Within r²SCAN, a (001)-oriented FeZrGe2 surface (space group Pbam, no. 55) is found to have an E_surf of 1.3 J/m2. Within r²SCAN+rVV10, a (001)-oriented NaSn6Ge24TcTe32 surface (space group Cm, no. 8) is found to have an E_surf of 0.4 J/m2. Within r²SCAN, a (10-1)-oriented Zr3O3N2 surface (space group C2/c, no. 15) (remark: may be polar) is found to have an E_surf of 1.7 J/m2. Within r²SCAN+rVV10, Cd2Nd2Ba2H (space group P-4m2, no. 115) is found to have a crystal elongation from the Wulff construction of 1, a flatness of the equilibrium crystal shape of 1.8, a fraction of the Wulff shape covered by the predominant {hkl} family of 44 %, a weighted surface energy of the Wulff shape of 0.58 J/m2, an E_f of a 5 nm nanoparticle of -0.196 eV per atom and an equilibrium crystal shape (ECS) sphericity Ψ of 0.85. Be2Zr4Ge6TeS (space group P4mm, no. 99) was studied in r²SCAN, where its ΔE_f equals -0.7 eV per atom. Be2SeS (space group Pmc21, no. 26) was studied in HSE, where its net spin moment equals 0.0 μ_B/atom. BePd2 (space group I4/mmm, no. 139) was studied in r²SCAN, where its G equals 70 GPa and its Young's modulus equals 187 GPa. Within r²SCAN, Ba4RbO4 (space group P4/nmm, no. 129) is found to have a theoretical density of 4.85 g/cm^3, a decomposition energy ΔE_d (compound minus competing phases) of 67 meV per atom and a cohesive energy (E_coh) of 4.64 eV per atom. Within r²SCAN, a (001)-oriented GaCu6Ge surface (space group P4/mmm, no. 123) is found to have an E_surf of 1.4 J/m2. Within r²SCAN, TiFe2BiLa2Ca2CsO12 (space group P-1, no. 2) is found to have a bulk modulus B of 48 GPa. Zr2Sc3KS6 (space group R-3m, no. 166) was studied in r²SCAN, where its ΔE_f equals -1.9 eV per atom. Pb3HgRu4O14 (space group R-3m) was studied in r²SCAN, where its ΔE_f equals -1.1 eV per atom. CoNi (space group Pmma) was studied in r²SCAN, where its theoretical density equals 9.19 g/cm^3, its decomposition energy ΔE_d (compound minus competing phases) equals -9 meV per atom, its cohesive energy (E_coh) equals 4.71 eV per atom and its DOS at the Fermi level equals 0.55 per eV per atom. The (10-12) surface of TaWC2 (space group P63/mmc) was studied in r²SCAN, where its E_surf equals 2.0 J/m2. Within HSEsol, Cs16TlAg8Bi7Cl48 (space group Fm-3m) is found to have a cell volume per atom of 30 A^3/atom. Within r²SCAN, a (105)-oriented Rh2DyB2 surface (space group I4/mmm, no. 139) is found to have an E_surf of 1.9 J/m2. Within r²SCAN+rVV10, Bi2Se3 (space group Pmmn, no. 59) is found to have a theoretical density of 7.23 g/cm^3, a decomposition energy ΔE_d (compound minus competing phases) of 155 meV per atom, a cohesive energy (E_coh) of 2.92 eV per atom and a DOS at the Fermi level of 0.29 per eV per atom. When Bi2Se3 (R-3m) is measured, the density is 7.27 g/cm³ (solid at its melting point) and the cohesive energy is 2.62 eV per atom (heats of formation). CaN4 (space group Cmmm, no. 65) was studied in r²SCAN, where its cell volume per atom equals 18 A^3/atom. Within r²SCAN, Sc23PbSe24S24 (space group P1, no. 1) is found to have a calculated bandgap of 0.0 eV. Within r²SCAN, antiperovskite Co3MgC is found to have a bulk modulus B of 182 GPa. V5Tl3O14 (space group P31m, no. 157) was studied in r²SCAN+U+rVV10, where its ΔE_f equals -2.1 eV per atom. Within G0W0@r²SCAN (with r²SCAN's spin-orbit coupling added), NbSe2S2 (space group C2/m, no. 12) is found to have a smallest direct bandgap in single-shot GW (G₀W₀) with spin–orbit effects of 1.88 eV and a calculated energy difference between the lowest direct and fundamental quasiparticle gaps (G₀W₀ including spin–orbit coupling) of 0.27 eV. Within r²SCAN, Pb2TiZr2C2 (space group P-3m1, no. 164) is found to have a ΔE_f of -0.6 eV per atom. HgAg2SiTe4 (space group P-42m, no. 111) was studied in r²SCAN+rVV10, where its G equals 12 GPa and its Young's modulus equals 33 GPa.